Computed values

Calculations on rhombohedral Hg6CdTe7 (space group #160) with r²SCAN yield a V/N of 35.5 Å3/atom.
With N12, we obtain for tetragonal ordered NaBa0.5Sr0.5Sb (space group #115) (remark: without LO-TO splitting) a highest-frequency Γ mode without LO–TO splitting of 158 1/cm.
Calculations on tetragonal ordered Ta0.5Nb1.5Se (space group #99) with rVV10 yield an elastic stiffness coefficient c33 of 72.32 GPa, an elastic stiffness coefficient c44 of 21.78 GPa and a Poisson's ratio (Voigt–Reuss–Hill average) of 0.267.
With PBEsol+D3, we obtain for trigonal Cs3F2Br (space group #164) (-4.5% biaxial strain parallel to (10-10)) a V/N of 29.6 Å3/atom.